Calculated properties

LiO8 (space group P-1), Na substituting for Li, 1 in 4 by rVV10 => N(E) within ~0.4 eV of EF 0.342 states/eV per atom
Ag1 In1 (space group P6/mmm, No. 191), neutral V_In (site 1 of 2), supercell of 36 atoms by DFT (PBEsol) => N(E) within ~0.4 eV of EF 0.342 states/eV per atom
alpha-Sn (space group Fd-3m), Lu substituting for Sn, 3.12% Lu by HSE06 hybrid DFT => N(E) within ~0.4 eV of EF 0.182 states/eV per atom
Al3 Sn1 V12 (space group Pmmm, No. 47), neutral Vac_V (site 1 of 5), supercell of 32 atoms by HSE06 hybrid DFT => N(E) within ~0.4 eV of EF 0.805 states/eV per atom
Rh4 V1 W1 (space group P2/m, No. 10) by r²SCAN+SOC => N(E) within ~0.4 eV of EF 0.885 states/eV per atom
C1 Ni3 (space group P6_322, No. 182), Cu_Ni, 1 of 18 replaced by r2SCAN meta-GGA => N(E) within ~0.4 eV of EF 0.603 states/eV per atom
Ti8In2C3N3 (space group P-3m1), Al substituting for In, 25% Al by DFT (PBEsol) => N(E) within ~0.4 eV of EF 0.336 states/eV per atom
Au2 In2 Pd3 (space group R-3m, No. 166) by optB88-vdW => N(E) within ~0.4 eV of EF 0.341 states/eV per atom
Ga4 Pt3 Sn1 Sr2 (space group P-4m2, No. 115), Ca_Sr, 1 of 8 replaced by r²SCAN+SOC => N(E) within ~0.4 eV of EF 0.433 states/eV per atom
VWRh6 (space group P-6m2), Nb substituting for V, 1 in 6 by DFT (PBEsol) => N(E) within ~0.4 eV of EF 0.676 states/eV per atom
orthorhombic WP2, C_P (5-fold site), with 12.5% carbon by r²SCAN+SOC => N(E) within ~0.4 eV of EF 0.233 states/eV per atom
Hf5Te4 (space group I4/m), Pt substituting for Hf (12-fold site), 6.67% Pt by r2SCAN meta-GGA => N(E) within ~0.4 eV of EF 0.539 states/eV per atom